Relaxed structures from a DFT study of interstitial Mo at the perfect screw dislocation in Si (Fd-3m)

They can include metastable forms and reference structures, such as a clean host or a free molecule. Learned potentials proposed many of the starting structures, and made any amorphous part.

The defect in the dipole's cell (MoSi576), relaxed in r2SCAN:
577
Lattice="20.3435 -18.8596 1.9249 19.8426 18.8596 -1.9245 0 0 15.3992" pbc="T T T"
Si 28.89 9.825 -0.934
Si 13.276 6.621 -0.658
Si 13.278 8.982 -0.746
Si 26.653 9.09 -0.716
Si 15.502 9.775 -0.584
Si 15.5 12.135 -0.566
Si 24.414 13.009 -0.571
Si 17.769 5.865 -0.474
Si 24.434 5.933 -0.515
Si 19.986 6.677 -0.452
Si 19.978 9.034 -0.501
Si 22.198 9.843 -0.533
Si 22.192 12.201 -0.487
Si 17.721 12.932 -0.463
Si 17.796 3.513 -0.324
Si 17.698 15.288 -0.334
Si 19.91 16.103 -0.296
Si 13.575 -0.454 0.049
Si 26.651 -0.374 0.039
Si 15.743 0.358 -0.03
Si 22.268 0.413 -0.04
Si 39.07 0.389 0.019
Si 19.84 18.453 -0.027
Si 5.586 0.439 0.084
Si 24.648 -3.508 0.38
Si 13.509 -2.812 0.361
Si 28.74 0.587 0.355
Si 5.48 2.783 0.36
Si 34.537 3.49 0.426
Si 26.869 -2.702 0.514
Si 11.323 -3.699 0.648
Si 32.318 2.68 0.575
Si 7.713 3.505 0.604
Si 11.31 -6.017 0.727
Si 7.708 5.88 0.694
Si 29.149 -6.673 0.804
Si 30.009 6.706 0.898
Si 9.925 9.01 0.944
Si 9.924 6.647 1.032
Si 30.021 9.057 0.952
Si 9.057 -6.678 1.055
Si 31.375 -5.92 1.11
Si 12.165 9.746 1.148
Si 31.383 -3.555 1.159
Si 27.759 6.024 1.196
Si 12.202 2.677 1.341
Si 27.746 3.706 1.279
Si 14.41 5.84 1.315
Si 25.545 9.859 1.255
Si 25.545 12.221 1.309
Si 6.763 -2.665 1.383
Si 16.634 6.634 1.419
Si 23.323 6.71 1.42
Si 16.631 8.988 1.355
Si 23.319 9.067 1.38
Si 18.849 9.8 1.418
Si 14.386 12.893 1.356
Si 4.545 -3.487 1.502
Si 33.6 -2.802 1.484
Si 14.425 3.482 1.476
Si 21.106 5.901 1.486
Si 18.842 12.156 1.456
Si 21.059 12.965 1.459
Si 10.284 -0.548 1.605
Si 18.919 2.731 1.64
Si 25.567 2.798 1.551
Si 21.129 3.545 1.627
Si 21.03 15.319 1.599
Si 33.544 -0.461 1.87
Si 23.337 -0.382 1.932
Si 2.188 0.413 1.919
Si 12.406 0.354 1.881
Si 18.994 0.383 1.918
Si 25.5 0.438 1.879
Si 35.744 0.362 1.942
Si 16.787 -0.432 1.96
Si 6.666 -0.341 2.033
Si 19.161 -16.12 2.197
Si 21.37 -15.306 2.211
Si 21.287 -3.541 2.203
Si 16.841 -2.785 2.185
Si 23.497 -2.726 2.245
Si 21.35 -12.951 2.338
Si 19.096 -6.699 2.337
Si 21.314 -5.895 2.342
Si 14.627 -3.586 2.292
Si 35.664 2.706 2.296
Si 4.355 3.57 2.289
Si 16.89 -12.212 2.388
Si 23.568 -12.15 2.406
Si 16.882 -9.855 2.433
Si 23.569 -9.793 2.434
Si 19.104 -9.055 2.383
Si 14.639 -5.939 2.426
Si 14.666 -13.009 2.49
Si 25.793 -6.634 2.495
Si 28.039 -3.503 2.541
Si 10.157 -2.771 2.516
Si 12.417 -9.077 2.643
Si 25.788 -8.988 2.563
Si 12.422 -6.732 2.642
Si 31.16 3.492 2.615
Si 28.029 -5.87 2.668
Si 8.807 2.864 2.652
Si 31.157 5.859 2.732
Si 28.78 0.591 2.813
Si 8.704 0.559 2.932
Si 28.893 9.841 2.929
Si 32.517 -6.766 3.042
Si 7.936 -5.863 3.047
Si 11.056 5.842 3.027
Si 30.27 -2.805 3.08
Si 28.91 2.888 3.116
Si 13.287 8.966 3.118
Si 7.947 -3.494 3.161
Si 11.057 3.478 3.174
Si 13.287 6.613 3.202
Si 26.662 6.727 3.182
Si 26.663 9.083 3.16
Si 24.442 5.933 3.343
Si 19.971 9.03 3.347
Si 15.514 9.747 3.264
Si 22.191 9.838 3.316
Si 15.518 12.094 3.278
Si 24.408 13.001 3.271
Si 34.724 -3.611 3.398
Si 17.756 5.865 3.376
Si 19.976 6.674 3.396
Si 22.187 12.195 3.361
Si 17.724 12.926 3.389
Si 36.929 -2.795 3.539
Si 3.394 -2.719 3.484
Si 15.563 2.698 3.466
Si 17.78 3.509 3.522
Si 24.464 3.578 3.478
Si 17.707 15.284 3.522
Si 22.254 2.765 3.573
Si 19.91 16.102 3.558
Si 3.229 -0.381 3.835
Si 36.868 -0.446 3.827
Si 26.774 -0.332 3.75
Si 15.608 0.356 3.83
Si 13.383 -0.458 3.931
Si 20.123 -0.402 3.871
Si 32.511 0.347 3.887
Si 5.396 0.433 3.907
Si 22.32 0.416 3.858
Si 39.072 0.378 3.864
Si 19.808 18.449 3.86
Si 30.398 -0.601 3.967
Si 22.487 -16.097 4.112
Si 17.962 -3.569 4.125
Si 20.175 -2.755 4.102
Si 18.036 -15.343 4.158
Si 24.649 -3.489 4.226
Si 13.496 -2.802 4.21
Si 5.465 2.791 4.214
Si 18.011 -12.986 4.291
Si 24.685 -12.936 4.334
Si 20.231 -12.18 4.274
Si 20.226 -9.823 4.31
Si 22.448 -9.019 4.345
Si 15.763 -6.724 4.338
Si 22.445 -6.66 4.29
Si 17.982 -5.923 4.258
Si 26.87 -2.671 4.334
Si 34.521 3.482 4.283
Si 15.764 -9.08 4.375
Si 24.667 -5.853 4.378
Si 32.305 2.671 4.442
Si 13.544 -12.235 4.462
Si 26.908 -12.156 4.498
Si 13.544 -9.882 4.519
Si 26.909 -9.803 4.504
Si 11.262 -3.521 4.464
Si 7.651 3.68 4.492
Si 11.269 -5.895 4.566
Si 7.665 5.997 4.561
Si 29.139 -9.054 4.739
Si 29.144 -6.697 4.655
Si 30.027 6.65 4.726
Si 9.927 9.014 4.796
Si 30.025 9.017 4.788
Si 9.052 -6.657 4.919
Si 31.403 -6.05 4.945
Si 9.918 6.658 4.879
Si 31.412 -3.734 4.967
Si 12.168 9.733 5.013
Si 27.808 5.892 5.057
Si 25.53 9.876 5.101
Si 6.772 -2.695 5.204
Si 12.212 2.647 5.221
Si 27.826 3.52 5.159
Si 14.408 5.828 5.178
Si 16.63 8.989 5.218
Si 23.313 9.066 5.228
Si 25.531 12.23 5.162
Si 14.403 12.841 5.191
Si 4.55 -3.502 5.341
Si 33.595 -2.867 5.33
Si 14.432 3.466 5.338
Si 21.098 5.903 5.332
Si 16.633 6.632 5.279
Si 23.315 6.709 5.267
Si 18.851 9.797 5.272
Si 18.847 12.154 5.308
Si 21.065 12.968 5.31
Si 25.598 2.787 5.403
Si 21.041 15.324 5.448
Si 8.687 0.531 5.454
Si 18.91 2.733 5.482
Si 21.121 3.548 5.467
Si 33.628 -0.523 5.733
Si 6.567 -0.372 5.738
Si 18.979 0.382 5.736
Si 25.758 0.452 5.732
Si 16.787 -0.436 5.758
Si 23.516 -0.367 5.789
Si 35.785 0.338 5.816
Si 2.176 0.409 5.824
Si 12.301 0.323 5.876
Si 16.833 -2.786 6.025
Si 19.153 -16.131 6.05
Si 21.367 -15.32 6.061
Si 14.621 -3.594 6.137
Si 21.306 -3.528 6.057
Si 23.526 -2.713 6.104
Si 35.647 2.682 6.15
Si 4.347 3.567 6.146
Si 21.35 -12.963 6.188
Si 16.885 -12.214 6.241
Si 19.105 -9.051 6.237
Si 19.103 -6.694 6.192
Si 21.325 -5.885 6.195
Si 14.663 -13.018 6.349
Si 23.569 -12.161 6.258
Si 16.883 -9.856 6.286
Si 23.565 -9.804 6.284
Si 25.787 -6.662 6.338
Si 14.637 -5.948 6.266
Si 25.791 -9.024 6.407
Si 12.413 -6.729 6.442
Si 28.008 -3.514 6.365
Si 30.299 -0.624 6.414
Si 8.819 2.754 6.359
Si 12.412 -9.087 6.462
Si 28.01 -5.881 6.51
Si 10.165 -2.88 6.51
Si 31.142 3.473 6.492
Si 31.149 5.846 6.594
Si 30.271 -2.921 6.8
Si 10.266 -0.575 6.783
Si 28.891 9.82 6.76
Si 32.523 -6.789 6.913
Si 7.917 -5.855 6.906
Si 11.041 5.844 6.872
Si 7.917 -3.492 7.04
Si 11.028 3.477 6.998
Si 26.654 6.728 6.978
Si 13.283 8.964 6.982
Si 26.657 9.077 6.979
Si 28.953 2.728 7.079
Si 13.278 6.608 7.058
Si 15.507 9.759 7.128
Si 15.51 12.113 7.15
Si 24.413 13.011 7.131
Si 34.759 -3.684 7.207
Si 17.765 5.87 7.231
Si 24.44 5.925 7.18
Si 19.983 6.679 7.249
Si 19.976 9.035 7.201
Si 22.196 9.843 7.168
Si 22.191 12.201 7.215
Si 17.726 12.922 7.241
Si 3.414 -2.72 7.328
Si 15.582 2.702 7.326
Si 24.453 3.569 7.313
Si 36.929 -2.805 7.39
Si 22.243 2.763 7.408
Si 17.793 3.517 7.376
Si 17.707 15.276 7.371
Si 19.913 16.1 7.405
Si 32.231 0.254 7.567
Si 22.311 0.41 7.649
Si 13.572 -0.453 7.747
Si 36.802 -0.462 7.739
Si 3.365 -0.378 7.689
Si 20.099 -0.406 7.689
Si 15.738 0.361 7.669
Si 39.007 0.369 7.741
Si 19.836 18.451 7.666
Si 26.821 -0.328 7.784
Si 5.59 0.44 7.786
Si 20.168 -2.757 7.945
Si 22.476 -16.098 7.975
Si 18.019 -15.353 8.012
Si 17.954 -3.566 7.971
Si 29.024 0.504 7.985
Si 18.006 -12.996 8.141
Si 20.226 -12.186 8.121
Si 22.452 -6.66 8.141
Si 17.973 -5.922 8.105
Si 24.674 -3.491 8.075
Si 13.508 -2.811 8.06
Si 5.482 2.784 8.061
Si 34.48 3.43 8.14
Si 24.683 -12.938 8.194
Si 20.226 -9.828 8.159
Si 15.757 -9.082 8.225
Si 22.449 -9.019 8.194
Si 15.753 -6.725 8.188
Si 24.677 -5.852 8.225
Si 26.9 -2.675 8.212
Si 13.53 -12.229 8.314
Si 11.322 -3.699 8.348
Si 32.251 2.589 8.311
Si 7.715 3.508 8.306
Si 26.898 -12.14 8.397
Si 13.529 -9.864 8.366
Si 26.903 -9.792 8.381
Si 11.309 -6.018 8.426
Si 7.709 5.882 8.395
Si 29.135 -6.694 8.5
Si 29.135 -9.051 8.591
Si 30.014 6.676 8.571
Si 9.924 9.016 8.646
Si 30.021 9.034 8.636
Si 9.924 6.652 8.735
Si 9.056 -6.681 8.753
Si 31.375 -6.006 8.778
Si 31.387 -3.675 8.795
Si 27.749 3.662 8.934
Si 27.768 5.989 8.882
Si 12.159 9.764 8.863
Si 25.546 9.854 8.948
Si 12.204 2.677 9.043
Si 14.41 5.841 9.029
Si 25.546 12.217 9.006
Si 33.615 -2.962 9.093
Si 6.763 -2.662 9.083
Si 16.634 6.638 9.129
Si 23.325 6.707 9.113
Si 16.63 8.994 9.072
Si 23.32 9.064 9.077
Si 18.849 9.8 9.124
Si 14.382 12.898 9.06
Si 4.545 -3.486 9.203
Si 25.566 2.789 9.246
Si 14.426 3.483 9.183
Si 21.107 5.9 9.182
Si 18.842 12.155 9.163
Si 21.059 12.965 9.162
Si 10.285 -0.548 9.305
Si 18.919 2.731 9.335
Si 21.13 3.544 9.318
Si 21.031 15.319 9.301
Si 33.314 -0.694 9.517
Si 23.375 -0.385 9.627
Si 2.185 0.415 9.613
Si 12.406 0.354 9.581
Si 18.995 0.381 9.603
Si 25.552 0.433 9.577
Si 16.787 -0.434 9.651
Si 6.673 -0.339 9.731
Si 35.536 0.298 9.672
Si 19.134 -16.135 9.907
Si 21.351 -15.313 9.915
Si 21.294 -3.543 9.902
Si 16.839 -2.787 9.882
Si 23.51 -2.731 9.941
Mo 30.873 -0.041 9.914
Si 21.344 -12.955 10.039
Si 19.093 -6.707 10.036
Si 21.314 -5.899 10.04
Si 14.625 -3.589 9.99
Si 35.598 2.667 10.019
Si 4.357 3.577 9.986
Si 16.866 -12.239 10.089
Si 23.565 -12.146 10.106
Si 16.871 -9.875 10.133
Si 23.576 -9.784 10.134
Si 19.095 -9.066 10.083
Si 14.636 -5.943 10.123
Si 14.638 -13.051 10.192
Si 25.822 -6.602 10.191
Si 28.139 -3.412 10.2
Si 10.156 -2.771 10.215
Si 12.414 -9.087 10.335
Si 25.798 -8.966 10.26
Si 12.42 -6.739 10.338
Si 31.097 3.481 10.349
Si 28.061 -5.802 10.358
Si 8.812 2.867 10.351
Si 31.135 5.854 10.43
Si 30.366 -2.493 10.515
Si 8.708 0.562 10.632
Si 28.894 9.833 10.615
Si 7.936 -5.864 10.744
Si 11.059 5.849 10.728
Si 32.504 -6.743 10.754
Si 28.831 2.889 10.832
Si 13.279 8.992 10.831
Si 7.947 -3.495 10.859
Si 28.686 0.571 10.863
Si 11.06 3.482 10.875
Si 13.284 6.631 10.911
Si 26.664 6.716 10.865
Si 26.664 9.075 10.85
Si 24.441 5.932 11.038
Si 19.974 9.029 11.048
Si 15.506 9.774 10.977
Si 22.194 9.837 11.014
Si 15.501 12.131 10.999
Si 24.41 13.001 10.969
Si 34.721 -3.607 11.089
Si 17.76 5.863 11.078
Si 19.979 6.672 11.095
Si 22.189 12.194 11.061
Si 17.719 12.934 11.092
Si 36.927 -2.797 11.232
Si 3.395 -2.718 11.184
Si 15.566 2.694 11.166
Si 17.783 3.507 11.221
Si 24.454 3.577 11.167
Si 17.698 15.291 11.223
Si 22.247 2.764 11.265
Si 19.907 16.104 11.258
Si 3.237 -0.378 11.525
Si 26.683 -0.388 11.539
Si 36.839 -0.445 11.493
Si 15.61 0.353 11.525
Si 22.302 0.413 11.531
Si 39.054 0.378 11.539
Si 19.821 18.454 11.531
Si 13.384 -0.46 11.629
Si 20.111 -0.407 11.554
Si 5.403 0.438 11.601
Si 32.476 0.606 11.704
Si 22.489 -16.095 11.808
Si 17.96 -3.572 11.821
Si 20.173 -2.759 11.796
Si 17.989 -15.375 11.865
Si 24.66 -3.505 11.92
Si 13.495 -2.804 11.908
Si 5.471 2.797 11.91
Si 17.991 -13.008 11.991
Si 24.69 -12.927 12.032
Si 20.216 -12.194 11.972
Si 20.219 -9.833 12.008
Si 22.443 -9.026 12.043
Si 15.759 -6.727 12.034
Si 22.443 -6.668 11.988
Si 17.979 -5.927 11.954
Si 26.897 -2.716 12.019
Si 34.529 3.558 12.005
Si 15.757 -9.085 12.072
Si 24.668 -5.862 12.074
Si 13.528 -12.243 12.159
Si 26.914 -12.14 12.196
Si 13.536 -9.888 12.214
Si 26.92 -9.781 12.201
Si 11.261 -3.524 12.162
Si 32.291 2.869 12.234
Si 7.657 3.689 12.189
Si 29.157 -6.648 12.341
Si 11.269 -5.898 12.262
Si 30.359 -0.22 12.295
Si 7.671 6.01 12.257
Si 29.149 -9.016 12.434
Si 30.012 6.666 12.425
Si 31.372 -3.51 12.549
Si 9.931 9.04 12.488
Si 30.018 9.027 12.485
Si 9.053 -6.664 12.611
Si 31.382 -5.882 12.606
Si 9.924 6.678 12.574
Si 12.153 9.817 12.703
Si 27.789 5.916 12.764
Si 25.533 9.874 12.795
Si 6.773 -2.694 12.903
Si 12.214 2.646 12.92
Si 27.771 3.552 12.875
Si 14.411 5.827 12.874
Si 16.63 8.993 12.916
Si 23.316 9.066 12.927
Si 25.534 12.228 12.858
Si 14.377 12.936 12.903
Si 4.551 -3.502 13.04
Si 33.585 -2.769 12.993
Si 14.435 3.465 13.037
Si 21.1 5.902 13.03
Si 16.634 6.634 12.977
Si 23.317 6.71 12.964
Si 18.852 9.8 12.971
Si 18.846 12.158 13.007
Si 21.065 12.969 13.009
Si 25.558 2.791 13.108
Si 21.039 15.326 13.147
Si 8.688 0.533 13.153
Si 18.911 2.729 13.18
Si 21.121 3.547 13.166
Si 6.568 -0.371 13.436
Si 33.668 -0.419 13.397
Si 18.976 0.379 13.427
Si 25.625 0.448 13.436
Si 16.785 -0.439 13.453
Si 23.425 -0.377 13.487
Si 2.186 0.413 13.507
Si 35.835 0.378 13.492
Si 12.304 0.323 13.575
Si 19.154 -16.132 13.74
Si 16.832 -2.788 13.722
Si 21.368 -15.318 13.754
Si 14.62 -3.594 13.834
Si 21.304 -3.533 13.752
Si 23.523 -2.722 13.794
Si 35.678 2.72 13.839
Si 4.354 3.572 13.84
Si 21.351 -12.962 13.884
Si 16.898 -12.187 13.94
Si 19.11 -9.043 13.934
Si 19.103 -6.689 13.888
Si 21.323 -5.887 13.891
Si 23.572 -12.156 13.954
Si 16.89 -9.836 13.983
Si 23.57 -9.799 13.982
Si 25.795 -6.651 14.039
Si 14.636 -5.948 13.963
Si 14.678 -12.962 14.053
Si 25.798 -9.014 14.106
Si 12.411 -6.728 14.139
Si 28.016 -3.496 14.075
Si 8.819 2.757 14.056
Si 12.408 -9.085 14.159
Si 28.024 -5.865 14.212
Si 10.166 -2.881 14.208
Si 31.104 3.565 14.243
Si 31.129 5.915 14.316
Si 30.278 -2.873 14.515
Si 10.268 -0.575 14.482
Si 32.491 -6.672 14.595
Si 7.92 -5.859 14.602
Si 30.422 -0.546 14.635
Si 11.041 5.85 14.565
Si 7.918 -3.494 14.737
Si 11.029 3.481 14.694
Si 26.644 6.745 14.686
Si 28.897 2.793 14.803
Si 34.704 -3.563 14.932
Si 3.413 -2.721 15.026
Si 15.585 2.697 15.023
Si 24.441 3.578 15.025
Si 36.92 -2.777 15.087
Si 22.233 2.765 15.114
Si 3.359 -0.378 15.385
Si 20.071 -0.407 15.394
Si 36.887 -0.43 15.395
Si 32.49 0.359 15.353
Si 20.166 -2.757 15.642
Si 22.484 -16.094 15.666
Si 18.045 -15.332 15.703
Si 17.952 -3.565 15.669
Si 18.018 -12.977 15.836
Si 20.236 -12.177 15.818
Si 22.444 -6.664 15.839
Si 17.974 -5.919 15.804
Si 24.689 -12.932 15.891
Si 20.229 -9.822 15.857
Si 15.759 -9.072 15.925
Si 22.45 -9.02 15.892
Si 15.753 -6.718 15.888
Si 24.666 -5.866 15.924
Si 13.53 -12.204 16.02
Si 26.905 -12.131 16.094
Si 13.529 -9.845 16.068
Si 26.911 -9.781 16.08
Si 29.147 -9.036 16.291
